O6Ru2Sr in #193 (calculated at 600 K) was studied in r2SCAN, where its cubic forces at classical thermal displacements percent of harmonic equals 23, its four phonon percent of heat carrying phonons scattering equals 10 and its tunnelling percent of conductivity equals 10.
Within r²SCAN with spin–orbit coupling, holes in Na3GaF6 in P21/c (remark: The holes are so heavy that they may hop rather than move in bands, which the calculation assumes) is found to have a Seebeck coefficient at 600 K (doping 1e+18 per cm³) of 904 μV/K, a Seebeck coefficient at 600 K (doping 1e+19 per cm³) of 706 μV/K, a Seebeck coefficient at 600 K (doping 1e+20 per cm³) of 508 μV/K and a Seebeck coefficient at 600 K (doping 1e+21 per cm³) of 310 μV/K.
Holes in the valence band of Mg4SeTe3 in #160 was studied in HSE06 with spin–orbit coupling, where its Seebeck coefficient at 900 K (doping 1e+18 per cm³) equals 623 μV/K, its Seebeck coefficient at 900 K (doping 1e+19 per cm³) equals 426 μV/K, its Seebeck coefficient at 900 K (doping 1e+20 per cm³) equals 243 μV/K and its Seebeck coefficient at 900 K (doping 1e+21 per cm³) equals 120 μV/K.
calcium-ferrite-type CaGa2O4 in #62 (calculated at 600 K) was studied in r2SCAN, where its cubic forces at classical thermal displacements percent of harmonic equals 19, its four phonon percent of heat carrying phonons scattering equals 7 and its tunnelling percent of conductivity equals 23.
Within r2SCAN, NS3Y3 in #62 (calculated at 600 K) is found to have a cubic forces at classical thermal displacements percent of harmonic of 22, a four phonon percent of heat carrying phonons scattering of 11 and a tunnelling percent of conductivity of 17.
GdVO3 in Pnma was studied in r²SCAN+U, where its mean on site force constant (Gd) equals 208 N/m, its mean on site force constant (V) equals 322 N/m and its mean on site force constant (O) equals 188 N/m.
F6Mg2Sr in #162 was studied in r2SCAN (remark: without LO-TO splitting), where its top optical phonon equals 472 cm⁻¹.
Within r2SCAN, Cu2ZnSiSeS3 in Cm is found to have a refractive indices for light polarised (along b) of 2.622, a refractive indices for light polarised (at θ = 79° from z and φ = 180° from x) of 2.651 and a refractive indices for light polarised (at θ = 11° from z and φ = 0° from x) of 2.722.
Within r²SCAN+rVV10, SrCaAuAs in F-43m is found to have a mean on site force constant (Sr) of 78 N/m, a mean on site force constant (Ca) of 53 N/m, a mean on site force constant (Au) of 31 N/m and a mean on site force constant (As) of 62 N/m.
As2OSeSr5 in #36 (calculated at 300 K) was studied in r²SCAN+rVV10, where its lattice thermal conductivity (a) equals 2.0 W/(m K), its lattice thermal conductivity (b) equals 0.93 W/(m K) and its lattice thermal conductivity (c) equals 0.93 W/(m K).
CaGd2O4 in #227 (calculated at 600 K) was studied in r2SCAN, where its frequency below which heat is carried (50%) equals 43 cm-1 and its frequency below which heat is carried (90%) equals 102 cm-1.
Within r²SCAN+U, CoLaO6Te in #149 is found to have a nearest neighbours (Co–O) of 1.92 Å, a nearest neighbours (Te–O) of 1.93 Å and a nearest neighbours (La–O) of 2.44 Å.